Simulation summary

Within r²SCAN+rVV10, Ru_2 cluster on 1L-MoTe₂ (lowest heaped or upright form) is found to have a shortest Ru-Ru distance in the cluster of 2.25 Å, a distance to the nearest surface Te atom of 2.47 Å, a cluster charge by Bader (QTAIM) partitioning of -0.05 e, a Hirshfeld-partitioned net spin moment on the supported cluster of 3.5 μ_B and an E_adh, frozen free-cluster reference (positive = bound) of 2.46 eV.